DFT results

PBEsol run on clean Si0.75Ge0.25(001)-2×1, band of the Si-Si stretch of SiH bonded to two Cl and Si (mixed with the motion of the slab's own bonds; symmetric Si-Cl stretch of Cl bonded to Si; one mode per cell) at the reacting site after the step SiH2Cl2(g) → SiHCl2* + H* (at the two atoms of one dimer (bare Si and bare Si)), 2.4 nm² supercell (remark: the product may have lower forms) finished: harmonic frequency = 436 cm-1
r²SCAN on r²SCAN+rVV10 geometries run on Co(0001) (clean surface), surface Co atom (bonded to 9 Co, and to 2 C of the adsorbate; 0.2 Å above the adsorbate-free surface's top heavy atom) beside reacted AlEt3 (split into C4H10Al (on Co) and C2H5 (on Co)), at a coverage of 1.19/nm² (remark: other products may be lower) finished: Bader atomic charge q(Co) in the electronic ground state = 0.15 e, Bader charge on Co in the core-hole state, including the charge of the hole = 0.03 e, ground-state local spin moment of Co = 1.79 Bohr magnetons, μ_spin(Co) with the core hole = 0.46 Bohr magnetons
rev-vdW-DF2 run on Zn on Sn's site in free-standing monolayer 1T-SnS2 (remark: a lower bound, as the guest's own compounds aren't counted; not checked against measurements) finished: E_f(q = 0), Sn-rich, μ_Zn = μ(hcp Zn) = 1.33 eV, E_f(q = 0), S-rich, μ_Zn = μ(hcp Zn) = 0.22 eV
r²SCAN molecular dynamics run on bare W(100), one impact of a neutral 8 eV He atom, incident along the normal, on a line that passes 1.63 Å from W at the top and 1.06 Å from W 1.5 Å below the top, slab at 0 K, depths below the host's highest atom, negative above it (remark: one trajectory, not a mean) finished: depth of the projectile at t = 23.4 fs = 0.54 Å, depth of the projectile at t = 26.6 fs = 0.64 Å, depth of the projectile at t = 39.5 fs = -0.01 Å, depth of the projectile at t = 48.3 fs = -1.23 Å, depth of the projectile at t = 52 fs = -1.86 Å, depth of the projectile at t = 59.2 fs = -3.12 Å
harmonic transition-state theory on rev-vdW-DF2 run on transformation of surface-bound Ta(NH3)Cl2 into surface-bound Ta(HCl)(NH2)Cl on the nitrogen-terminated (10-11) face of epsilon-TaN (remark: this method missed its lab check on barriers; further bonds break past the saddle) finished: log10(k_1/s⁻¹), forward step, T = 200 °C = -5.8, log10(k_1/s⁻¹), forward step, T = 300 °C = -2.5, log10(k_1/s⁻¹), forward step, T = 400 °C = -0.2, log10(k_rev/s⁻¹) at 300 °C = 6.9
HSE06-D3(BJ)//r²SCAN+rVV10 run on hydroxyl-terminated α-Al2O3(0001), 15.3 bridging OH per nm², reaction O-H* + Ir(acac)3 → O-Ir(acac)2* + Hacac (first ligand exchange), surface cell area 1.37 nm² (remark: not checked against measurements) finished: ΔE_des of the gaseous product = 1.50 eV
r²SCAN + T-matrix and Boltzmann transport run on α-Ga2O3 [R-3c, no. 167], oxygen monovacancy (V_O), +2 charge state, 1 × 10²⁰ defects per cm³, excluding scattering by free carriers, isotropic average (remark: this method missed its lab check on dopants that give free carriers; the defect's scattering is probably a little low; the change in the bonds probably reaches beyond the atoms calculated; a lower structure may have been missed; this charge state may not be the stable one) finished: lattice thermal conductivity suppression (1 − κ_L/κ_L,0) at 300 K = 14 %, 300 K thermal resistivity rise due to defects = 10 m K/kW
binary-encounter-Bethe (BEB) theory on Hartree-Fock orbitals with an ωB97M-V threshold run on gaseous Si(SiMe3)F3, name: trifluoro(trimethylsilyl)silane (remark: not checked against measurements) finished: electron collisional ionisation rate coefficient in a Maxwellian plasma with kT_e = 2 eV = 1.7e-16 m³/s, electron collisional ionisation rate coefficient in a Maxwellian plasma with kT_e = 3 eV = 1.7e-15 m³/s, electron collisional ionisation rate coefficient in a Maxwellian plasma with kT_e = 5 eV = 1.4e-14 m³/s, electron collisional ionisation rate coefficient in a Maxwellian plasma with kT_e = 10 eV = 9e-14 m³/s
ωB97M-V/C-PCM//B3LYP-D4 run on aqueous cleavage of the Si-O bond of Si(OH)2-O in the ring Si(OH)2O(Si(OH)2O) (a cluster model of strained SiO2) by F⁻, 3 extra explicit H2O, [etchant] = 1 M, associative pathway (remark: this method missed its lab check) finished: Gibbs free energy of activation ΔG‡ at 25 °C for the greatest climb from the reactants or any previously reached minimum = 20.1 kJ mol⁻¹, common logarithm of the transition-state theory (TST) rate per bond per second in 1 molar etchant at 25 °C = 9.3
r²SCAN+rVV10//rev-vdW-DF2 run on the reaction ring-C6* → chain-C6* on Si-terminated IrSi(011) (axes b < a < c), chain-C6: a chain of bare carbon atoms, ring-C6: a ring of bare carbon atoms (remark: not checked against measurements) finished: ΔE of reaction with adsorbates at infinite separation = 0.01 eV
r²SCAN-D4//ωB97X-D3(BJ) run on electron-impact fragmentation of WOBr4 gas into the cation WBr4⁺ and the atomic anion O⁻ (remark: not checked against measurements) finished: E_th (thermochemical, 0 K) = 12.34 eV
rev-vdW-DF2 on r²SCAN+rVV10 geometries run on one Au atom on free-standing monolayer 1H-MoTe2 with O in place of one Te of the upper face (remark: not checked against measurements) finished: activation energy for passing through the sheet from above, starting from the landing site = 1.65 eV, out-of-plane diffusion barrier across the sheet from the bottom side, from the landing site = 1.72 eV
ωB97X-D3(BJ) run on gaseous MoOCl(NH2), name: amidochlorooxomolybdenum (remark: a ground state's spin is unsure) finished: zero-point vibrational energy = 0.786 eV, minimum harmonic frequency ω_min = 97 cm-1, maximum harmonic wavenumber ν̃_max = 3667 cm-1
CCSD(T)//PBE0-D3(BJ) run on gas-phase reaction In(Me-amd) + H2O → In(OH) + HMe-amd, Me-amd: N,N'-dimethylacetamidinato (remark: not checked against measurements) finished: reaction enthalpy ΔH_r at T = 298 K = 21.1 kJ mol⁻¹
transition-state theory on HSE06-D3(BJ)//r²SCAN+rVV10 run on Si(100)-(2×1), with one F on each dimer atom, etch step (*Ge)SiF3 → *GeF + SiF2(g) (SiF2 leaving; once the site has reacted with 2 F2; Ge in place of three of the site's Si neighbours), 1.18 nm² cell (remark: r2SCAN+rVV10 missed its lab check on barriers; a higher saddle may lie on the way; the products lie above the transition state; the saddle may be that of another motion) finished: log10 k for crossing the barrier at 25 °C (k in s⁻¹) = -33.0, log10 k for crossing the barrier at 250 °C (k in s⁻¹) = -12.5, log10 k for crossing the barrier at 600 °C (k in s⁻¹) = -1.6
scalar-relativistic Hartree-Fock run on free pair of neutral hydrogen and antimony atoms, energy: CM frame, scattering: classical, potential: repulsive part, state: lowest found (remark: not checked against measurements) finished: σ_m at 100 eV = 1.20 Å², σ_m at 300 eV = 0.553 Å², σ_m at 1000 eV = 0.204 Å², σ_m at 3000 eV = 0.0655 Å²